DFT results

At the rev-vdW-DF2 level, an ordered monolayer of the thiol C18H38S (R-SH → RS* + ½ H2, R = octadecyl) on bare (110) surface of NiAl (coverage 4.33 molecules nm⁻², 1 per surface cell) (remark: this kind of calculation missed its lab check; such tilts were far too large) shows a tilt angle of the tails relative to the surface normal of 40 deg.
According to PBE0-D3(BJ)//ωB97X-D3(BJ), the reactant complex (RC) of the protolysis WO(NH2)2Cl2(g) + NH3(g) → WO(NH2)3Cl(g) + HCl(g) (spin-zero state) (remark: not checked against measurements) has a ΔH(298 K) relative to separated reactants of -71.9 kJ mol⁻¹.
According to ωB97X-D3(BJ), the gas-phase abstraction reaction of Cl atoms with Nb(CH3)3Cl2 to give Nb(CH2)(CH3)2Cl2 and HCl has a bond length r(C–H) (reactant 1, reacting bond) of 1.10 Å, a C–H Mayer bond order in the first reactant (reacting bond) of 0.92, a Hirshfeld charge q_Nb in reactant 1 of 0.79 e and a Hirshfeld charge of the reaction-site C atom in the first reactant of -0.28 e.
According to DD-r2SCAN, the Bi–Si complex (Bi_Si–Si_i) in diamond cubic Si [Fd-3m, cubic] (M_tot = 1 μ_B at q = +2, M_tot = 0 μ_B at q = +1, metastable state at q = +2) (remark: one charge is never the lowest (negative U); the pair isn't bound at some charges; one vibration describes it poorly; such values missed their lab check) has a mean number of phonons emitted (Huang–Rhys factor) on relaxing in charge state +2 from the charge +1 geometry of 16, an effective vibrational energy ħΩ of the charge +2 state along the +2/+1 configuration coordinate of 34 meV, a mean number of phonons emitted (Huang–Rhys factor) on relaxing in charge state +1 from the charge +2 geometry of 9.2 and an effective vibrational energy ħΩ of the charge +1 state along the +2/+1 configuration coordinate of 25 meV.
At the r2SCAN ΔSCF on r2SCAN+rVV10 geometries level, a C atom (in C3H9Si; bonded to 3 H and Si, and to Ta of the surface; one of 2 alike) of the adsorbed product of the step SiHMe3 → SiMe3* + H* on adsorbate-free Ta (110) facet (0.81 nm⁻² coverage) (remark: not checked against measurements; the product may have lower forms) shows a core-level C 1s binding-energy shift (relative to C bonded to 3 H and Si in gaseous SiHMe3, after adding the adsorbate-free surface's work function) of -1.14 eV, an initial-state part of the C 1s shift (relative to C bonded to 3 H and Si in gaseous SiHMe3, after adding the adsorbate-free surface's work function) of 1.84 eV and a final-state (screening) part of the C 1s shift (relative to C bonded to 3 H and Si in gaseous SiHMe3, after adding the adsorbate-free surface's work function) of -2.98 eV.
At the PBE0-D3(BJ)/SMD//B3LYP-D4 level, Si–Si bond scission by NH2O⁻ in water for the silicon model cluster SiH(SiH3)F–SiH3 (1 M etchant, 3 more waters treated explicitly, associative channel) (remark: this method missed its lab check; in ωB97M-V/SMD it lies below a neighboring minimum, so is no barrier from that side) shows a Gibbs free energy of the fourth transition state (H transfer) relative to the separated reactants at 25 °C of 19.4 kJ mol⁻¹.
According to r2SCAN+rVV10, the etch step *OH + *OH → *O + H2O(g) (H2O forming from OH and a neighbouring OH; once the site has reacted with 2 HCl) on bare IrO2(110) (1.20 nm² cell) (remark: not checked against measurements; the initial surface may have a lower form) has a reaction barrier of 2.77 eV.
At the DD-r2SCAN level, Zr on Si's site next to interstitial F in α-quartz SiO2 [P3221] (in its lowest form at each charge) (remark: the supercell may bias an open shell's anisotropy; not checked against measurements) shows a minimum principal component of the elastic dipole tensor for q = 0 (positive = expansive) of -0.6 eV, an intermediate eigenvalue of the elastic dipole tensor in charge state 0 (positive for lattice expansion) of 8.8 eV and a largest eigenvalue of the defect force-dipole tensor at charge 0 (positive when the defect expands the lattice) of 11.3 eV.
At the rev-vdW-DF2 level, Rh(CH2CHCH2)(CH2CHCH) adsorbed on the Rh(100) surface (remark: this method missed its lab check) shows a formation energy relative to Rh(s), CH4(g) and H2(g) of 4.31 eV.
At the LAK with a full core hole on r2SCAN geometries level, an O atom (of a hydroxyl; neighbours Ga at 1.92 Å (which has 4 O), Ga at 2.17 Å (5 O), In at 2.37 Å (6 O); H at 0.994 Å; 0.99 Å from the defect) at interstitial H (charge +1; as a hydroxyl; nearest metals Ga at 2.2 Å, Ga at 2.5 Å, In at 2.7 Å, In at 2.8 Å and Ga at 2.8 Å) in amorphous In-Ga oxide (In:Ga = 2:1) (1 eV broadening, energy scale calibrated to ZnO's measured peak) (remark: not checked against measurements; a learned potential made the glass) shows a X-ray absorption cross-section σ at O K-edge peak 1 of 2 of 1.35 Mb and an O K-edge absorption cross section at the 2nd of 2 peaks of 1.33 Mb.
At the detailed balance with unit sticking on r2SCAN+rVV10//rev-vdW-DF2 level, AlBr3 adsorbate on D0₂₃-type ZrAl3(110), Al termination (remark: the same calculation in rev-vdW-DF2 missed its lab check on binding energies) shows a log10(kd/s⁻¹) for desorption at 200 °C of -8.8, a log10(kd/s⁻¹) for desorption at 300 °C of -4.4 and a log10(kd/s⁻¹) for desorption at 400 °C of -1.4.
According to RPBE on rescaled r2SCAN geometries, Ar trapped at a vacancy of Ti in Ti5Si3 [P6_3/mcm, hexagonal] (energetically most favorable Ti site) (remark: not checked against measurements; includes the vacancy's move to another kind of site) has a base-10 logarithm of the number of vacancies per host atom needed to bind half of the argon atoms at 100 °C of -15.0, a base-10 logarithm of the number of vacancies per host atom needed to bind half of the argon atoms at 400 °C of -9.0 and a base-10 logarithm of the number of vacancies per host atom needed to bind half of the argon atoms at 800 °C of -6.3.